First-principles data

1. Ta2W2SSe7 (space group P3m1): GGA-PBE (remark: doubtful: it includes the strain energy of another functional's geometry) E_f -0.69 eV atom⁻¹
2. Br2LiTl (space group P4/mmm): GGA-PBE E_f -1.08 eV atom⁻¹
3. AlLaO3 (space group P6_3/mmc): MACE-MPA-0 (machine-learned potential) E_f -3.23 eV atom⁻¹; vs experiment: La2Al2O6 (R-3c): formation enthalpy -3588 kJ/mol, or -3.7185 eV/atom (298 K)
4. hexagonal MoP: GGA-PBE E_f -0.68 eV atom⁻¹
5. Ag2As2CdHgS6 (space group P1): r2SCAN meta-GGA E_f -0.29 eV atom⁻¹
6. Sb2SiZn (space group R3m): MACE-MPA-0 (machine-learned potential) E_f 0.08 eV atom⁻¹
7. AgAuCl2 (space group R-3m): GGA-PBE (remark: doubtful: it includes the strain energy of another functional's geometry) E_f -0.10 eV atom⁻¹
8. AlGaInSb3 (space group P3m1): PET-OMat-S (machine-learned potential) E_f -0.12 eV atom⁻¹
9. MgMnTe4 (space group P2_1/c): SevenNet-0 (machine-learned potential) E_f -0.36 eV atom⁻¹
10. Mg3O8Zn5 (space group P3m1), ordered, space group P3m1, 38% unlike pairs: MACE-MPA-0 (machine-learned potential) E_f -2.02 eV atom⁻¹
11. BaO6SnTi2 (space group Pmm2): GGA-PBEsol E_f -2.79 eV atom⁻¹
12. AlBa2FeO5 (space group Imma): PBE+U E_f -2.84 eV atom⁻¹
13. CrHfCN (space group P4/mmm): GGA-PBEsol E_f -0.75 eV atom⁻¹
14. In3Se2S, sheet: GGA-PBE E_f -0.52 eV atom⁻¹
15. CdSn3O4 (space group P4mm): PBE+D3 (remark: doubtful: it includes the strain energy of another functional's geometry) E_f -1.14 eV atom⁻¹
16. S4SnW (space group Imma): MACE-MPA-0 (machine-learned potential) E_f -0.41 eV atom⁻¹
17. Nb3Ni2Al7 (space group Fmmm): GGA-PBEsol E_f -0.22 eV atom⁻¹
18. cubic O3SnTi (space group Pm-3m): r2SCAN meta-GGA E_f -2.35 eV atom⁻¹
19. EuMn4P4Sc (space group P2/m): SevenNet-0 (machine-learned potential) E_f -0.77 eV atom⁻¹
20. AlInPt (space group F-43m): r2SCAN meta-GGA E_f -0.70 eV atom⁻¹
21. Mo3S6Se2Ta (space group P3m1): DFT-LDA (remark: doubtful: it includes the strain energy of another functional's geometry) E_f -1.02 eV atom⁻¹
22. MgO6Pt3 (space group Cmmm): MACE-MPA-0 (machine-learned potential) E_f -1.11 eV atom⁻¹
23. AgAs2GaZn (space group P2/m): PET-MAD-S 1.6 (machine-learned potential) E_f 0.14 eV atom⁻¹
24. CaO3Sn (space group Amm2): MACE-MPA-0+D3(BJ) (machine-learned potential) E_f -2.38 eV atom⁻¹
25. Br4MnNi (space group P4/nbm): GGA-PBEsol E_f -0.42 eV atom⁻¹
26. Ge2PbSe3 (space group Immm): MACE-MPA-0 (machine-learned potential) E_f -0.30 eV atom⁻¹
27. NbTa2 (space group P-3m1): PBEsol+SOC (remark: doubtful: it includes the strain energy of another functional's geometry) E_f 0.29 eV atom⁻¹
28. Ba3LaPb2 (space group Immm): MACE-MPA-0 (machine-learned potential) E_f -0.44 eV atom⁻¹
29. AgAlN4Si2 (space group I-4): PBE+D3(BJ) E_f -0.96 eV atom⁻¹
30. ScCuSTe (space group Pmm2): r2SCAN meta-GGA E_f -1.10 eV atom⁻¹
31. AsErNi (space group P6_3/mmc): GGA-PBE E_f -1.05 eV atom⁻¹
32. GaRhZr2 (space group Pmmm): GGA-PBE (remark: doubtful: it includes the strain energy of another functional's geometry) E_f -0.59 eV atom⁻¹